When Rb vacancy in Rb2ThF6 in P-62m (in the growth that favours it most) is calculated with r2SCAN with HSE06 band edges (remark: further charges may be stable), the formation energy with Fermi level in mid gap is -0.88 eV.

We ran r2SCAN on a (001) slab of Cu<sub>2</sub>MoO<sub>4</sub> in Fddd, #70 (top layer Cu, then 2 O, from the bulk band edges) and found that its electron affinity is 3.80 eV.